With hybrid DFT (HSE06), we obtain for InAl2BN4 (P2/m) a mean distance from the In site to its 6 nearest neighbours of 2.225 Å.
Calculations on Be2HgZn2Se5 (R3m, #160) (-1.5% uniaxial strain along [11-20]) with DFT-PBEsol yield a hole mass (harmonic mean over directions) of 0.340 m_e, an energy relative to the unstrained cell of 1.187 meV/atom and a uniaxial stress, positive in tension of -1.149 GPa.
With hybrid DFT (HSE06), we obtain for B1 GeC a theoretical band gap of 0.00 eV.
With r²SCAN+SOC, we obtain for hexagonal La2O3 (+4.5% shear strain between [1-100] and [0001]) (remark: doubtful) a mean electron mass of 1.34 m_e.
With AM05, we obtain for NbRuFeIn (F-43m, #216) an elastic constant C44 of 104.2 GPa, a Poisson's ratio (Hill average) of 0.308, a longitudinal speed of sound in a polycrystal of 5.878 km/s, a transverse speed of sound in a polycrystal of 3.093 km/s and an elastic Debye temperature of 419.5 K.
Calculations on In8O8Te3S (P4/mmm) (on the lattice of Bi8O8Te3S) with DFT (r2SCAN) yield a density of states within about 0.4 eV of the Fermi level of 0.208 states/eV per atom.
With DFT-PBEsol, we obtain for Cu2ZnSi2 (C2/m, #12) (+2% biaxial strain in the (001) plane, other dimensions held) a density of states within about 0.2 eV of the Fermi level of 0.305 states/eV per atom, an energy relative to the unstrained cell of 8.021 meV/atom and a mean in-plane stress, positive in tension of 4.323 GPa.
With MACE-MPA-0 (machine-learned potential), we obtain for Mg3Pd4Cd2 (P-3m1, #164) an elastic constant C44 of 21.50 GPa, a Poisson's ratio (Hill average) of 0.376, a longitudinal speed of sound in a polycrystal of 3.783 km/s, a transverse speed of sound in a polycrystal of 1.687 km/s and an elastic Debye temperature of 218.5 K.
Calculations on BaSmPt4 (F-43m, #216) with PBEsol+SOC yield a density of states within about 0.2 eV of the Fermi level of 2.360 states/eV per atom, a largest spin moment on one atom of 5.409 μB and a largest orbital moment on one atom, in size of 2.160 μB.
With DFT (r2SCAN), we obtain for Zr2TiGe (Cmcm, #63) a volume of 19.0 Å³/atom.
Calculations on ZrSi4C5 (P3m1, #156) with DFT-PBEsol yield a mean electron mass of 0.68 m_e.
Calculations on Ge2Sb2Se5 (P-3m1, #164) (+1% uniaxial strain along [1-100]) with rev-vdW-DF2 yield a mean transverse strain of -0.287 %.
Calculations on MoCo2Cu (I4/mmm, #139) with HSE12s yield a volume of 11.4 Å³/atom.
With r²SCAN+D3(BJ), we obtain for C9H9ClN2O2 (P-1, #2) a hole mass (harmonic mean over directions) of 2.786 m_e.
With rev-vdW-DF2, we obtain for HCl (Pnma, #62) (at 1.5 GPa) a hole mass (harmonic mean over directions) of 1.239 m_e.
With hybrid DFT (HSE06), we obtain for CaLaAg2Pb2 (P-3m1, #164) (on the lattice of CaLaCu2Pb2) a theoretical band gap of 0.00 eV.